Calculated properties

DD-PBE0 on HSE06 geometries gives an arsenic dopant on a gallium site in GaP (charge -1, spin 1/2, about C3v symmetry, nucleus: P with 3 Ga at 2.33 to 2.35 Å and 1 As at 2.42 Å, 2.42 Å from the atom with the most spin, mean of 3 alike) (remark: a mean over unlike nuclei or directions) a net spin on the atom (in its Voronoi cell) of 0.120 electrons. HSE06 hybrid DFT gives the complex formed by a nitrogen dopant on an oxygen site and a nitrogen dopant on an oxygen site in rutile GeO$_{2}$ [P4$_{2}$/mnm] (charge 0, spin 1, about C2h symmetry, nucleus: O with 3 Ge at 1.88 to 1.90 Å, 2.69 Å from the atom with the most spin, mean of 4 alike) an isotropic ¹⁷O hyperfine coupling a of -0.84 MHz, an axial ¹⁷O hyperfine coupling b (A∥ = a + 2b) of -1.17 MHz, a quadrupole coupling eQVzz/h of ¹⁷O of 7.83 MHz, a field-gradient asymmetry η of 0.10, a net spin on the atom (in its Voronoi cell) of 0.011 electrons and a net p spin on the atom (in its PAW sphere) of 0.009 electrons. rev-vdW-DF2 predicts that the reaction Al(N(CH3)2)3* → Al(N(CH3)2)2* + N(CH3)2* on Al-terminated θ-CuAl2(001) precovered with 1.1 iPr-amd per nm² (1.83 nm² cell, iPr-amd: N,N'-diisopropylacetamidinate) has a Al-N distance in the transition state (breaking bond) of 3.19 Å, a magnitude of the transition state's imaginary frequency (rigid slab) of 154 cm-1, a net Bader charge on the adsorbate in the transition state of -1.43 e and a zero-point correction to the forward barrier of -0.06 eV. r2SCAN meta-GGA predicts that La,Ta-codoped polar orthorhombic HfO$_{2}$ (Pca2₁) with 6.25% La and 6.25% Ta on the cation sites ((001) film at -2% biaxial strain, one quasi-random Hf28La2Ta2O64 cell, uniform polarization reversal with oxygen crossing the cation planes, through Pbcm) (remark: not checked against measurements) has a switching barrier of 143.9 meV per formula unit, an energy of the reversed state relative to the start, with the dopants left in place of 0.5 meV per formula unit and a spontaneous polarization (half the charge switched along c) of 68.6 μC/cm². PBEsol on r2SCAN geometries gives a bismuth dopant on a carbon site in hexagonal MoC [P$\bar{6}$m2] (remark: not checked against measurements) a solution energy (against bulk Bi and diamond) of 9.84 eV. r2SCAN meta-GGA predicts that a rhodium dopant on a lithium site in trigonal LiNbO$_{3}$ has a distance from the Rh atom to its nearest neighbour, O (charge +5) of 1.89 Å, a displacement of the Rh atom from the lattice site (charge +5) of 0.18 Å, a distance from the Rh atom to its nearest neighbour, O (charge +4) of 1.91 Å, a displacement of the Rh atom from the lattice site (charge +4) of 0.18 Å, a distance from the Rh atom to its nearest neighbour, O (charge +3) of 1.95 Å and a displacement of the Rh atom from the lattice site (charge +3) of 0.20 Å. HSE06 hybrid DFT predicts that a cobalt dopant on a hafnium site in HfZrO$_{4}$ [Pc] (polar orthorhombic phase, Hf and Zr in alternate (001) planes, charge 0, spin 5/2, about C1 symmetry, nucleus: O with 1 Co at 2.00 Å, 1 Hf at 2.35 Å and 1 Zr at 2.37 Å, 2.0 Å from the atom with the most spin) (remark: a lower, rearranged state exists) has an isotropic ¹⁷O hyperfine coupling a of -19.9 MHz, an axial ¹⁷O hyperfine coupling b (A∥ = a + 2b) of -23.4 MHz, a quadrupole coupling eQVzz/h of ¹⁷O of -13.3 MHz, a field-gradient asymmetry η of 0.22, a net spin on the atom (in its Voronoi cell) of 0.933 electrons and a net s spin on the atom (in its PAW sphere) of 0.018 electrons. r2SCAN with a full core hole gives an O atom (neighbours Ga at 1.94 Å (which has 5 O), Zn at 2.09 Å (4 O), In at 2.23 Å (6 O), In at 2.38 Å (6 O)) in In-Ga-Zn oxide (amorphous, 1:2:1 metal atomic ratio) (defect-free, quenched sample 7, 1 eV broadening, energy scale calibrated to ZnO's measured peak) (remark: not checked against measurements; a learned potential made the glass) a peak cross-section of the O K-edge absorption (1st of 3 peaks) of 1.09 Mb, a peak cross-section of the O K-edge absorption (2nd of 3 peaks) of 0.77 Mb and a peak cross-section of the O K-edge absorption (3rd of 3 peaks) of 0.84 Mb. r2SCAN meta-GGA gives interstitial N in TaSi2 [P6222] (under 1 bar each of NH3 and H2, if no compound forms) (remark: not checked against measurements) a log10 of the solubility in N atoms per host atom (100 °C) of -32.1, a log10 of the solubility in N atoms per host atom (400 °C) of -17.4 and a log10 of the solubility in N atoms per host atom (800 °C) of -10.3. DD-r2SCAN predicts that Pb on Al's site in alpha-Al2O3 [R-3c] (in its lowest form at each charge) (remark: not checked against measurements) has a lowest principal value of the elastic dipole (positive if it expands the crystal) (charge -1, Fermi level at the valence band top) of 17.5 eV, a middle principal value of the elastic dipole (positive if it expands the crystal) (charge -1, Fermi level at the valence band top) of 41.1 eV and a highest principal value of the elastic dipole (positive if it expands the crystal) (charge -1, Fermi level at the valence band top) of 41.1 eV. r2SCAN meta-GGA gives hexagonal SiC (4H, P6₃mc) with 3.0×10²¹ Tl atoms/cm³ occupying 6.25% of the C positions (periodic array of neutral dopants, site beside 4 Si (hexagonal), at the undoped r2SCAN lattice, site symmetry 3m, no spin-orbit coupling) (remark: not checked against measurements; the structure may be peculiar to so small a cell; another form is close in energy, and other methods may prefer it) a shift of the valence band edge on doping (aligned at the host's cores) of -0.309 eV, a spectral weight kept by the valence band edge of 71 % and a share of the valence band edge on Tl of 0.3 %. r2SCAN ΔSCF gives the complex formed by a scandium dopant on an aluminum site and an oxygen dopant on a nitrogen site in AlN (charge -1, atom: O with 3 Al at 1.77 to 1.95 Å and 1 Sc at 2.08 Å, part of the defect) (remark: such values missed their lab check) a core-level O 1s binding-energy shift (relative to O on N's site at charge +1) of -3.04 eV, an initial-state part of the O 1s shift (relative to O on N's site at charge +1) of -3.10 eV and a final-state (screening) part of the O 1s shift (relative to O on N's site at charge +1) of 0.06 eV. r2SCAN meta-GGA gives a Ga atom (bonded to 4 O; 2.43 Å from the defect) at interstitial H (charge -1; as H on metal; nearest metals In at 1.8 Å, In at 2.3 Å, Ga at 2.4 Å, Ga at 2.7 Å and Ga at 3.1 Å) in In-Ga-Zn oxide (amorphous, 1:3:2 metal atomic ratio) (remark: not checked against measurements; a learned potential made the glass; usually not the lowest form at this charge; includes a lasting rearrangement of the glass; without the cell's charged background, about 0.2 eV higher per unit of positive charge; with the core hole its sign may differ) an initial-state Ga 1s binding-energy shift (relative to its element's mean in the defect-free film) of 0.03 eV and an initial-state Ga 1s binding-energy shift (relative to the same atom without the defect) of -0.08 eV. transition-state theory on RPBE with r2SCAN+rVV10's prefactor gives a single platinum atom on the (100) face of silver (remark: the same calculation in r2SCAN+rVV10 missed its lab check on barriers) a rate per path of hopping in the easiest direction (25 °C) of 0.00012 s⁻¹, a rate per path of hopping in the easiest direction (100 °C) of 0.22 s⁻¹, a rate per path of hopping in the easiest direction (250 °C) of 1200 s⁻¹ and a rate per path of hopping in the easiest direction (400 °C) of 140000 s⁻¹. transition-state theory with Eckart tunneling on ωB97M-V//ωB97X-D3(BJ) gives the gas-phase oxidative addition of CH$_{3}$OH to Rh(CH$_{2}$CHCH$_{2}$)(CO)$_{2}$ to form RhH(CH$_{2}$CHCH$_{2}$)(CH$_{3}$O)(CO)$_{2}$ (remark: this method missed its lab check on rates; may be far slower at low pressure) a log10 of the reaction probability per collision (100 °C, high-pressure limit) of -29.0, a log10 of the reaction probability per collision (200 °C, high-pressure limit) of -24.1, a log10 of the reaction probability per collision (300 °C, high-pressure limit) of -20.8 and a log10 of the reaction probability per collision (400 °C, high-pressure limit) of -18.5. r2SCAN on HSE06 geometries predicts that Nb on Hf's site next to interstitial F in monoclinic HfO2 [P21/c] (charge -1, spin 1/2, about C1 symmetry, nucleus: O with 1 Nb at 2.04 Å, 2 Hf at 2.09 to 2.15 Å and 1 F at 2.26 Å, 2.04 Å from the atom with the most spin) (remark: in a test radical the isotropic part was over 25% off the all-electron value) has an isotropic ¹⁷O hyperfine coupling a of -0.84 MHz and an axial ¹⁷O hyperfine coupling b (A∥ = a + 2b) of -4.46 MHz. PBE0-D3(BJ) on r2SCAN+rVV10 geometries predicts that the reaction Si-O + HCl → Si-Cl + H-O of one molecule with one Si-O bond in amorphous HfSiO4 (mean over 2 typical bonds) (remark: barely checked against measurements; a learned potential made the glass; probably about 0.2 eV too low, to judge by coupled cluster on molecules; the search is unsure in glasses with a metal; many such bonds gave no path; the molecule may have easier ways to react; at some sites the attacked bond doesn't fully break) has a transition-state energy (relative to the free gas and the empty glass) of 2.21 eV. r2SCAN meta-GGA gives Ga replacing Hf near the interface of an amorphous HfO$_{2}$ layer on amorphous InGaZn$_{4}$O$_{7}$ (1.0 Å into the amorphous HfO2 from interface 1, at a site bonded to 7 O) (remark: one site in one model; includes a wider rearrangement of the stack; involves a charge at which the stack's own anions bond to each other; not converged with the cell's size; the same calculation in HSE06 missed its lab check) an effective correlation energy U (charge 0) of -1.26 eV. HISS gives interstitial H in amorphous In-Ga-Zn oxide (In:Ga:Zn = 3:1:2) (168-atom sample no. 2, Fermi level at the conduction band minimum, against ½H2) (remark: a learned potential made the glass; not checked against measurements) a formation energy at the most stable site (charge +1) of -1.15 eV. r2SCAN on r2SCAN+rVV10 geometries predicts that an S atom (bonded to 2 H, and to Si of the surface) of intact adsorbed H2S on pristine (10$\bar{1}$0) facet of β-phase Si$_{3}$N$_{4}$ (coverage 0.76 per nm²) has a Bader charge of S (ground state) of -0.06 e. rev-vdW-DF2 predicts that atomic O on the Al-terminated NiAl(100) surface (the most weakly bound atom of an adsorbed layer of 10.6 O atoms/nm² (7 per cell), with the others left on the surface, most stable site) (remark: the layer reconstructs the surface, and other reconstructions may be lower; metastable, as a structure with a displaced host atom lies lower) has a largest displacement of a host atom (in the cell, from all its O atoms together) of 1.72 Å and a strain energy of the host lattice (in the cell, from all its O atoms together) of 3.24 eV. rev-vdW-DF2 predicts that the reaction AlH(CH3)2* → AlH(CH3)* + CH3* on Al/Co-terminated CoAl(110) precovered with 6.6 CH3 per nm² (0.91 nm² cell) (remark: this method missed its lab check on clean surfaces' barriers; the saddle has no imaginary mode on a rigid slab; the layer rearranges into a higher form than its reference, and a lower one may exist) has an energy of the transition state relative to the gas-phase reactant of -0.59 eV. HSE06 on r2SCAN geometries gives an O atom (neighbours Zn at 1.96 Å (which has 4 O), Zn at 1.96 Å (4 O), Zn at 1.98 Å (3 O), In at 2.16 Å (6 O); 3.08 Å from the defect) at an O vacancy with one H 4.0 Å away (charge 0; as H on metal; the missing O was bonded to 4 Zn; the metals nearest to the vacant site are Zn at 1.7 Å, Zn at 1.9 Å, Zn at 2.0 Å, In at 2.5 Å and Zn at 3.2 Å) in amorphous In-Ga-Zn oxide (In:Ga:Zn = 5:1:6) (remark: a learned potential made the glass; it may ionize in a larger cell; this form is never the stable one in HSE06) a net s spin on the atom (in its PAW sphere) of 0.005 electrons and a net p spin on the atom (in its PAW sphere) of 0.036 electrons. r2SCAN+rVV10 gives O-doped layered hexagonal AlN, held flat, with O on 6.25% of anion sites and 2.08% of cation sites vacant for compensation (clamped to the wurtzite phase's (0001) plane at -1% biaxial strain, Al47N45O3 cell) (remark: not checked against measurements) a lattice constant a of 3.073 Å and a lattice constant c of 4.436 Å.